{"formula": "MgAg2SiS4", "sg": "I-4", "xc": "BLYP", "remark": "without LO-TO splitting", "highest optical phonon frequency at Γ [cm^-1]": 450}